Computed values

## tetragonal ordered Ba0.5Sr0.5ZrO3 (#123), under biaxial strain of +1% in the (001) plane
rigid-ion Morse (force field) results
E_strained − E_unstrained: 3.793 meV/atom
half-trace of the in-plane stress tensor (compression negative): 4.056 GPa

## trigonal elemental selenium (#154), +1.6% biaxial strain in (10-10), no Poisson relaxation
PBEsol+D3(BJ) results
E_strained − E_unstrained: 5.475 meV/atom
half-trace of the in-plane stress tensor (compression negative): 2.297 GPa

## Cd2SSe (R3m), +3.6% shear strain between [11-20] and [0001]
Stillinger-Weber (force field) results
E_strained − E_unstrained: 3.555 meV/atom
shear stress σs: 1.196 GPa

## 8H-zinc(II) sulfide, +3% [0001] uniaxial strain
PET-OMAD-S (machine-learned potential) results
E_strained − E_unstrained: 6.391 meV/atom
uniaxial stress (tension positive): 3.584 GPa

## tetragonal CaMnAsBi (#139), under biaxial strain of +4.5% in the (001) plane
MACE-MPA-0 (machine-learned potential) results
E_strained − E_unstrained: 23.82 meV/atom
half-trace of the in-plane stress tensor (compression negative): 3.046 GPa

## orthorhombic Co5Pd (#38), under biaxial strain of -1.5% in the (001) plane
PBEsol results
remark: doubtful
E_strained − E_unstrained: 6.819 meV/atom

## tetragonal Ba2HfPbO6 (#123), +1.2% [001] uniaxial strain
PBE results
E_strained − E_unstrained: 1.421 meV/atom
uniaxial stress (tension positive): 2.397 GPa

## tetragonal ordered AlP0.5Sb0.5 (#115), +1.2% [100] uniaxial strain
PET-OMat-S (machine-learned potential) results
E_strained − E_unstrained: 1.162 meV/atom
uniaxial stress (tension positive): 1.165 GPa

## In4SbAs3 (P-43m), +2.25% shear strain between [110] and [001]
GFN1-xTB (tight binding) results
E_strained − E_unstrained: -5.965 meV/atom
shear stress σs: 0.280 GPa

## orthorhombic CdHg2Te3 (#44), -3% biaxial strain in (010), no Poisson relaxation
Stillinger-Weber (force field) results
E_strained − E_unstrained: 19.21 meV/atom
half-trace of the in-plane stress tensor (compression negative): -3.196 GPa

## trigonal ordered Hf0.5Zr0.5TiNbN3 (#156), +2.4% biaxial strain in (0001), no Poisson relaxation
PBEsol results
remark: doubtful
E_strained − E_unstrained: 23.32 meV/atom

## SnBi (I-4m2), +3.6% biaxial strain in the (100) plane
PBEsol results
remark: doubtful
E_strained − E_unstrained: 4.980 meV/atom